First-principles data

Formula; Symmetry; System; Method; Remark; Result
hafnium germanide (Hf2Ge); I4/mcm; -; r2SCAN + Boltzmann transport with electron-phonon scattering; this method missed its lab check; "phonon-limited resistivity at 295 K (along a) 35.5 μΩ cm; phonon-limited resistivity at 295 K (along c) 13.8 μΩ cm; phonon-limited resistivity at 295 K (from the conductivity's mean over directions) 23.3 μΩ cm; electron mean free path at 295 K, as ρλ over the phonon-limited resistivity 8.30 nm"
cubic diamond (carbon); -; O on a lattice site, charge +1, spin 1/2, about C3v symmetry, nucleus: O with 3 C at 1.53 Å, part of the defect, 2.11 Å from the atom with the most spin; DFT-HSE06; -; net p spin on the atom (in its PAW sphere) 0.048 electrons
tetragonal (P42/nmc) HfO2 with Pb on 9.38% of the cation sites and compensating vacancies on 4.69% of the O sites; -; stress-free, one quasi-random Hf29Pb3O61 cell; DFT-PBEsol; "the same calculation in r2SCAN+rVV10 missed its lab check; the tetragonal cell is distorted, and is tetragonal only on average"; "mean static permittivity (at fixed strain) 29.7; lowest principal static permittivity (at fixed strain) 24.6; middle principal static permittivity (at fixed strain) 29.2; highest principal static permittivity (at fixed strain) 35.4"
a-SiO2 slab with 4.1 surface OH per nm²; -; inhibitor layer of octylphosphonic acid (bound by OctPO3H2 + OH* → PC8H18O3* + H2O), 1.45 nm² cell; HSE06-D3(BJ)//r2SCAN+rVV10; "r2SCAN+rVV10 missed its lab check on layers' densities and losses; one patch of a glass that a learned potential made; the slab has a lower form"; saturation coverage (until sites run out or further molecules gain over 0.6 eV less than the first) 2.8 molecules per nm²
the reaction H2* → 2 H* on Co(0001); -; -; r2SCAN+rVV10//rev-vdW-DF2; not checked against measurements; reaction energy (each species adsorbed separately) -0.94 eV
cleavage of the Si–O bond of Si(CH3)3–OSiH3, a molecular model of a low-κ organosilicate dielectric, by HF together with H3PO4 in water; -; 3 further explicit waters, etchant at 1 mol/L, its parts already together, direct path with no adduct; B3LYP-D4/C-PCM; this method missed its lab check; Gibbs energy rise at 25 °C (between the two points that set ωB97M-V's barrier) 104.8 kJ/mol
pristine Cu(111); -; "reaction Hacac → acac* + H* (by O-H scission; Hacac = acetylacetone (enol)), 0.88 nm² cell"; rev-vdW-DF2//r2SCAN+rVV10; not checked against measurements; reaction energy (from the separated reactants to the adsorbed products, with the surface annealed) -0.40 eV
the reaction SiCl2N(CH3)2* → N(CH3)2* + SiCl2* on Si-terminated tetragonal WSi2(112); -; -; optB88-vdW//rev-vdW-DF2; not checked against measurements; reaction energy (each species adsorbed separately) 0.14 eV
gas-phase dissociation Ga(NEt2)⁺ → Ga⁺ + NEt2; -; -; ωB97M-V//ωB97X-D3(BJ); not checked against measurements; dissociation energy at 0 K 1.76 eV
polar orthorhombic (Pca21) Hf0.5Zr0.5O2 with Ge on 6.25% of the cation sites; -; stress-free, one quasi-random Hf15Zr15Ge2O64 cell, uniform polarization reversal with the polar and spacer layers swapping roles; DFT-r2SCAN; "not checked against measurements; another path to the same state is lower"; switching barrier 28.4 meV per formula unit
NH2NH* on Mo(110); -; -; r2SCAN+rVV10//rev-vdW-DF2; the same calculation in rev-vdW-DF2 missed its lab check; formation energy (against NH3(g) and H2(g)) -0.35 eV
isolated neutral Fe–Zr atom pair; -; lowest electronic state found, relative to the separate atoms; scalar-relativistic CCSD(T); "not checked against measurements; less sure, as one determinant describes the pair poorly"; "interaction energy (1.2 Å apart) 30.05 eV; interaction energy (1.3 Å apart) 15.48 eV; interaction energy (1.5 Å apart) 2.105 eV; interaction energy (1.6 Å apart) -0.391 eV; interaction energy (1.8 Å apart) -2.525 eV"
HfF4(100); -; reaction Hf* + 4 F* + Sn(acac)2(g) → Hf vacancy + HfF3(acac)(g) + SnF(acac)(g) at a top Hf atom (originally bonded to 6 F), 1.52 nm² cell; RPBE//r2SCAN+rVV10; r2SCAN+rVV10 missed its lab check on which materials etch; overall reaction energy per atom removed 0.29 eV
Ru on Ti's site in amorphous TiSi; -; mean over sites; PBEsol on r2SCAN geometries; "not checked against measurements; a learned potential made the glass; some hops differ from the host atom's; sites were chosen for an easy hop of the host's atom"; "binding energy to a neighbouring Ti vacancy (positive if they attract) -0.12 eV; activation energy of the vacancy hop relative to Ti's own (barrier difference less binding) 0.16 eV"
gaseous CH3CH2CH2CH3; -; 10 Pa in 100 Pa of N2; unimolecular rate theory on ωB97M-V//PBE0-D3(BJ); "this method missed its lab check on main-group rates; faster routes may be missing"; "log10 of an upper bound on the total one-step unimolecular decomposition rate in s⁻¹ (100 °C) -30.5; log10 of an upper bound on the total one-step unimolecular decomposition rate in s⁻¹ (200 °C) -19.7; log10 of an upper bound on the total one-step unimolecular decomposition rate in s⁻¹ (300 °C) -12.6; log10 of an upper bound on the total one-step unimolecular decomposition rate in s⁻¹ (400 °C) -7.7; temperature at which an upper bound on the total one-step unimolecular decomposition rate reaches 0.01 s⁻¹ 575 °C"
monoclinic hafnium(IV) oxide; -; defect pair of an In substitutional on Hf and the O vacancy, charge +2, spin 1/2, on the O site with 3 Hf at a mean 2.08 Å, about C1 symmetry, nucleus: Hf with 7 O at 2.04 to 2.27 Å, 2.27 Å from the atom with the most spin; r2SCAN on HSE06 geometries; the isotropic part lacks core polarization; "isotropic ¹⁷⁷Hf hyperfine coupling a -16.8 MHz; axial ¹⁷⁷Hf hyperfine coupling b (A∥ = a + 2b) -0.66 MHz"